First-principles data

crystal & symmetry & system & theory & result & measured \\
\hline
elemental silver & Fm-3m, no. 225 & ε_[110] = +1%, uniaxial & DFT-PBEsol & electronic density of states near the Fermi level (within about 0.2 eV) 0.263 states/eV per atom; ⟨v$_{F}$⟩ 14.18 10⁵ m/s; direction-averaged Drude plasma frequency 9.209 eV; directionally averaged resistivity–mean free path product 8.336 10⁻¹⁶ Ω m²; strain energy per atom 0.092 meV/atom; uniaxial stress (tension positive) 0.753 GPa & unstrained Ag (Fm-3m): plasma energy 9.2 eV (optical constants) \\
Au7Pt & Fm-3m & - & DFT-PBEsol & electronic density of states near the Fermi level (within about 0.2 eV) 0.322 states/eV per atom & - \\